DFT results

| Formula | Symmetry | System | Theory | Remark | Seebeck coefficient S at T = 600 K and doping concentration 1e+18 cm⁻³ [μV K⁻¹] | Seebeck coefficient S at T = 600 K and doping concentration 1e+19 cm⁻³ [μV K⁻¹] | Seebeck coefficient S at T = 600 K and doping concentration 1e+20 cm⁻³ [μV K⁻¹] | Seebeck coefficient S at T = 600 K and doping concentration 1e+21 cm⁻³ [μV K⁻¹] |
|---|---|---|---|---|---|---|---|---|
| NaIn | Fd-3m, cubic | n-type conduction | r2SCAN+SOC | The undoped crystal's own electrons and holes change the coefficient by 10 μV/K or more up to 10²¹ per cm³ at 300 K, up to 10²¹ at 600 K and up to 10²¹ at 900 K, and the second set's often at heavier doping and lower temperature too. Those values hang on the overlap, and on giving electrons and holes the same relaxation time. r2SCAN can close a real gap. HSE06 gives these bands no gap | -24 | -25 | -27 | -38 |